| formula | space group | case | theory | E(ε) − E(0) [meV atom⁻¹] | uniaxial stress (tension positive) [GPa] |
|---|---|---|---|---|---|
| chalcostibite CuSbS$_{2}$ | Pnma | [100] axis strained uniaxially by -1.5% | r²SCAN | 1.523 | -1.563 |